Computed values

HSE06 run on Rh2WMg (space group P4/mmm) finished: lowest optical phonon frequency at Γ (imaginary shown as negative) = 132.1 cm⁻¹
optB88-vdW run on hcp Ir (space group P63/mmc), +3.6% biaxial strain in the (11-20) plane (remark: without LO-TO splitting) finished: highest optical phonon frequency at Γ = 153 cm⁻¹
EAM (force field) run on Au3AgPd4 (space group R-3m) finished: Hill shear modulus = 38.20 GPa, E_VRH = 106.7 GPa, C11 = 233.2 GPa, C12 = 144.4 GPa, C13 = 136.4 GPa, C33 = 248.8 GPa
PBEsol run on ZrTiAu (space group Imma), on the lattice of ZrTiIr finished: electronic density of states near the Fermi level (within about 0.2 eV) = 1.281 states/eV per atom, free-carrier plasma energy averaged over all directions = 3.438 eV, directionally averaged resistivity–mean free path product = 11.33 10⁻¹⁶ Ω m²
MACE-MPA-0 (machine-learned potential) run on ordered Cd0.75Zn0.25S (space group R3m) finished: average volume per atom = 24.7 A^3/atom
LC-ωPBE run on GaIn2P3 (space group R3) finished: calculated smallest direct gap = 6.261 eV
MACE-MPA-0 (machine-learned potential) run on Ba2PtO4 (space group Cmmm) finished: incompressibility = 76 GPa
HSE06 run on ZnCdMgO3 (space group P3m1), external pressure of 5 GPa finished: calculated VBM–CBM gap = 1.89 eV
r²SCAN+SOC run on wolframite-type VInO4 (space group P2/c), under biaxial strain of +0.75% in the (100) plane finished: E_strain = 0.980 meV/atom, average in-plane normal stress (+ tensile, − compressive) = 1.898 GPa
HSE06 run on RhAgCaH6 (space group F-43m), ε_[001] = -1.5%, uniaxial finished: calculated smallest direct gap = 4.638 eV
PBEsol run on Cu4ZnLa (space group F-43m) finished: electronic density of states near the Fermi level (within about 0.2 eV) = 0.497 states/eV per atom, Hill shear modulus = 29.46 GPa, E_VRH = 80.92 GPa, C11 = 136.7 GPa, C12 = 91.19 GPa, C44 = 35.03 GPa
TASK run on HfBaAs2O8 (space group C2/m) (remark: doubtful) finished: harmonic mean of the directional hole effective masses = 4.169 m_0
optB88-vdW run on VIr2Rh (space group P4/mmm), +2% biaxial strain in the (110) plane finished: electronic density of states near the Fermi level (within about 0.2 eV) = 0.610 states/eV per atom, mean Fermi speed = 4.605 10⁵ m/s, E_strain = 21.76 meV/atom, average in-plane normal stress (+ tensile, − compressive) = 11.91 GPa
HSE06 run on MoPd4 (space group R-3m), constrained to the Ta4Mo lattice finished: calculated VBM–CBM gap = 0.00 eV
r2SCAN run on Cu2ScInO2Te2 (space group P4mm), external pressure of 15 GPa finished: a-axis length = 3.704 Å, c = 8.900 Å, density = 7.807 g/cm^3, mean nearest-neighbour distance = 2.316 Å, shortest Te nearest-neighbour distance = 2.534 Å, longest center-to-vertex distance in the Te coordination polyhedron = 2.575 Å
r2SCAN run on Ba2RhPd (space group R3m), +1.5% uniaxial strain along [1-100] finished: lowest optical phonon frequency at Γ (imaginary shown as negative) = 47.56 cm⁻¹